| formula | case | method | remark | result | measured |
|---|---|---|---|---|---|
| MoSi$_{2}$(110)/Si(111) interface with Al substituted for Si | 1.95 × 10¹⁴ atoms per square centimeter | r2SCAN meta-GGA | an idealized interface; this method failed its lab check | shift of the electron barrier (doped less clean) 0.16 eV | - |
| CrB on In2AsP(001) | - | r2SCAN meta-GGA | - | interface energy 1.79 J/m² | - |
| GaAs(110)/AlGaAs$_{2}$(100) [zincblende (110)] | - | HSE06 hybrid DFT | not checked against measurements | valence offset (film less substrate) 0.26 eV; conduction offset (film less substrate) -0.17 eV | the interface of GaAs with Ga0.5Al0.5As: valence band offset = 210 meV (GaAs's edge is the higher, deduced from modulation-doped p-channel heterojunction) |
| Fe$_{3}$Al$_{2}$Si$_{4}$(001)/AlGaN$_{2}$(010) [wurtzite (10-10)] interface | - | r²SCAN+rVV10 | this method failed a lab check: work of separation | work of separation 2.60 J/m² | - |
| AcH$_{2}$(111) deposited on MgTiO$_{3}$(0001) | - | r²SCAN+rVV10 with HSE06 band edges | this method failed a lab check: a barrier's change between two metals on one substrate | electron barrier 0.56 eV; hole barrier 4.71 eV | - |
| LaSn$_{3}$/GaN(10-10) contact | - | r2SCAN meta-GGA | - | interface energy 0.83 J/m² | - |
| YPd$_{3}$(111)/hexagonal BN(0001) interface | - | r²SCAN+rVV10 | this method failed a lab check: work of separation | work of separation 0.54 J/m² | - |
| ZnSnAs$_{2}$(110)/InGaP$_{2}$(112) [zincblende (110)], fit 3 | - | r²SCAN+rVV10 with HSE06 band edges | not checked against measurements | valence offset (film less substrate) 0.49 eV; conduction offset (film less substrate) -0.65 eV | - |
| Sb substituting for Si at the TiC(111)/4H-SiC(000-1) interface | 3.05 × 10¹⁴ atoms per square centimeter | HSE06 hybrid DFT | a nearly equal site gives another shift; the Fermi level reaches a band edge; the cell has a built-in field; an idealized interface; the same calculation in r2SCAN failed its lab check on Si and Ge | electron barrier -0.29 eV; hole barrier 3.43 eV | - |
| Ni$_{5}$Ge$_{3}$(100) deposited on Ba$_{2}$SnO$_{4}$(001) | - | r²SCAN+rVV10 with HSE06 band edges | this method failed a lab check: a barrier's change between two metals on one substrate | electron barrier 1.46 eV; hole barrier 2.96 eV | - |
| hexagonal NbN(10-11)/TiGe$_{2}$(111) interface | - | r²SCAN+rVV10 | - | work of separation 2.88 J/m²; shortest distance across 2.02 Å; contact potential -1.11 eV | - |
| Bi(0001)/TaN-terminated tungsten carbide-type TaN(10−11) interface | - | r²SCAN+rVV10 | - | work of separation 1.18 J/m²; work of adhesion (at most twice the metal's surface energy) 0.62 J/m²; contact angle 0 degrees; spacing 2.65 Å | - |